DFT results

r2SCAN+U+rVV10 gives SrPbMnBr6 (space group P-31c) a conduction-band effective mass parallel to the ab plane of 0.81 mₑ and an electron mass parallel to the c-axis of 0.59 mₑ.
r2SCAN meta-GGA predicts that KCd2AcF8 (space group I-4m2) has a conduction-band effective mass parallel to the ab plane of 0.54 mₑ and an electron mass parallel to the c-axis of 0.52 mₑ.
r2SCAN meta-GGA predicts that Zn2(HPO3)2·5H2O (space group P-1) has a me* (14° from [001]) of 0.95 mₑ, an effective electron mass at 24° to the b* axis of 1.0 mₑ and a me* (20° from [100]) of 1.6 mₑ.
r2SCAN+U+rVV10 gives AgMnBr3 (space group C2/m, monoclinic) a me* (2° from [100]) of 0.31 mₑ, an electron mass parallel to the b-axis of 0.32 mₑ and a me* at 2° from the ab-plane normal of 0.45 mₑ.
r2SCAN+rVV10 gives Tl3SmBi2Se6 (space group C2/m, monoclinic) an effective electron mass at 12° to the [10−1] direction of 0.15 mₑ, an electron mass parallel to the b-axis of 0.31 mₑ and an effective electron mass at 17° to the [101] direction of 0.40 mₑ.
r2SCAN meta-GGA gives YAcO2Se (space group P4mm, tetragonal) a conduction-band effective mass parallel to the ab plane of 0.75 mₑ and an electron mass parallel to the c-axis of 0.98 mₑ.
r2SCAN meta-GGA gives Cu2Ti3P6TeO24 (space group R3, rhombohedral) an electron mass parallel to the c-axis of 47 mₑ.
r2SCAN meta-GGA predicts that InSiO3 (space group P-31m, trigonal) has a conduction-band effective mass parallel to the ab plane of 0.53 mₑ and an electron mass parallel to the c-axis of 0.25 mₑ.
r2SCAN+U+rVV10 gives CsMoH2Br8 (space group P-1) an effective electron mass at 11° to the [1−10] direction of 0.96 mₑ, an effective electron mass at 12° to the [110] direction of 1.2 mₑ and a me* (⊥ ab) of 6.7 mₑ.
r2SCAN+rVV10 gives DyUSe4 (space group C2/m) an electron mass parallel to the b-axis of 4.0 mₑ, a me* (9° from [001]) of 9.0 mₑ and a me* at 9° from the (100) plane normal of 22 mₑ.
r2SCAN+rVV10 gives ZrSeS (space group Pmn21, orthorhombic) an electron mass parallel to the b-axis of 0.36 mₑ and a me*[100] of 0.74 mₑ.
r2SCAN meta-GGA predicts that Dy4Si2O7S3 (space group I41/amd) has a conduction-band effective mass parallel to the ab plane of 2.0 mₑ and an electron mass parallel to the c-axis of 1.0 mₑ.
r2SCAN+rVV10 predicts that K3Na2AuP2 (space group P63/mmc, hexagonal) has a conduction-band effective mass parallel to the ab plane of 0.34 mₑ and an electron mass parallel to the c-axis of 0.27 mₑ.
r2SCAN+rVV10 predicts that Ag3NbBr2Cl6 (space group C2/m, monoclinic) has an electron mass parallel to the b-axis of 1.8 mₑ, a me* at 13° from the ab-plane normal of 2.3 mₑ and a me* (13° from [100]) of 3.2 mₑ.
r2SCAN+rVV10 gives C4H12N2O13Si6 (space group C2/c, monoclinic) an electron effective mass m* parallel to the reciprocal axis a* of 0.61 mₑ, an electron mass parallel to the b-axis of 0.66 mₑ and an electron mass parallel to the c-axis of 0.76 mₑ.
r2SCAN meta-GGA gives Rb5IO6 (space group C2/m) a me* at 8° from the ab-plane normal of 0.43 mₑ, a me* (8° from [100]) of 0.49 mₑ and an electron mass parallel to the b-axis of 0.52 mₑ.
r2SCAN+rVV10 gives Ba3SrCl8 (space group I4/mmm, tetragonal) a conduction-band effective mass parallel to the ab plane of 0.81 mₑ and an electron mass parallel to the c-axis of 0.96 mₑ.
r2SCAN meta-GGA gives RbPt3AlO8 (space group Cm, monoclinic) a me* (2° from [001]) of 2.5 mₑ, an electron mass parallel to the b-axis of 4.3 mₑ and a me* at 2° from the (100) plane normal of 15 mₑ.
r2SCAN+U gives Zn(VO)2(PO4)2 (space group Fdd2, orthorhombic) a me*[100] of 1.3 mₑ and an electron mass parallel to the c-axis of 3.0 mₑ.
r2SCAN+rVV10 gives KZnPdCl6 (space group C2, monoclinic) an electron mass parallel to the b-axis of 5.7 mₑ and an electron effective mass m* parallel to the reciprocal axis a* of 38 mₑ.
r2SCAN+rVV10 predicts that C11H7Cl2NS (space group P21, monoclinic) has an electron mass parallel to the b-axis of 3.4 mₑ, an effective electron mass at 5° to the [10−1] direction of 3.8 mₑ and an effective electron mass at 15° to the [101] direction of 8.8 mₑ.
r2SCAN+rVV10 gives Ag3PdCl7 (space group Cm, monoclinic) a me* at 4° from the (100) plane normal of 0.75 mₑ, an electron mass parallel to the b-axis of 1.4 mₑ and a me* (4° from [001]) of 1.8 mₑ.
r2SCAN meta-GGA gives KGeClF2 (space group P21/m, monoclinic) a me*[100] of 1.3 mₑ, an electron mass parallel to the b-axis of 2.5 mₑ and a me* (⊥ ab) of 13 mₑ.
r2SCAN+U predicts that KBe2MoF8 (space group R-3, rhombohedral) has a conduction-band effective mass parallel to the ab plane of 25 mₑ.
r2SCAN meta-GGA predicts that PtSc7Cl12 (space group R-3) has a conduction-band effective mass parallel to the ab plane of 6.5 mₑ and an electron mass parallel to the c-axis of 3.0 mₑ.
r2SCAN+rVV10 predicts that Sr2ZnAsP (space group Cmc21, orthorhombic) has an electron mass parallel to the c-axis of 0.20 mₑ, a me*[100] of 0.22 mₑ and an electron mass parallel to the b-axis of 0.31 mₑ.
r2SCAN meta-GGA gives HgZn(SeCN)4 (space group I-4, tetragonal) a conduction-band effective mass parallel to the ab plane of 1.8 mₑ and an electron mass parallel to the c-axis of 1.6 mₑ.
r2SCAN meta-GGA gives BaZn(TeO3)Cl2 (space group Pnma, orthorhombic) an electron mass parallel to the c-axis of 2.6 mₑ, an electron mass parallel to the b-axis of 3.4 mₑ and a me*[100] of 5.1 mₑ.
r2SCAN+rVV10 predicts that C13H10N2O2 (space group P-1, triclinic) has a me* (4° from [100]) of 5.5 mₑ, an effective electron mass at 19° to the [1−1−1] direction of 22 mₑ and an effective electron mass at 13° to the [01−1] direction of 36 mₑ.
r2SCAN+U predicts that Ce2SF4 (space group R-3m, rhombohedral) has an electron mass parallel to the c-axis of 28 mₑ.
r2SCAN+rVV10 predicts that C20H22Br2N2O2 (space group P-1, triclinic) has an effective electron mass at 9° to the [101] direction of 0.86 mₑ and a me* (20° from [100]) of 3.2 mₑ.
r2SCAN+rVV10 predicts that Zn(NH3)2(NH2)Br (space group P21/c) has an electron mass parallel to the b-axis of 0.39 mₑ, a me* (7° from [001]) of 0.41 mₑ and a me* at 7° from the (100) plane normal of 0.42 mₑ.